First-principles data

With r²SCAN, we obtain for Li<sub>2</sub>CdGeSe<sub>2</sub>Te<sub>2</sub> [C2] a mass density of 4.511 g/cm3 and a mean distance to the closest neighbouring atom of 2.526 Å.
With optB86b-vdW, we obtain for C<sub>6</sub>H<sub>3</sub>I<sub>3</sub> [P2<sub>1</sub>2<sub>1</sub>2<sub>1</sub>] a calculated minimum direct energy gap of 3.050 eV.
Calculations on Y2AuCu [Pmc21] with r²SCAN yield a calculated band gap of 0.0 eV.
Measurements on LiCrS2 (ordered NiAs type, P-3m1) find a density of 3.26 g/cm³ (X-ray density, X-ray diffraction). Calculations on LiCrS<sub>2</sub> (lithium chromium sulfide) [C2/m] with PBEsol yield a lattice parameter a of 5.827 Å, a cell length b of 3.447 Å, a lattice parameter c of 5.985 Å, a mass density of 3.399 g/cm3, a mean distance to the closest neighbouring atom of 2.423 Å and a cell angle beta (conventional cell) of 90.43 deg.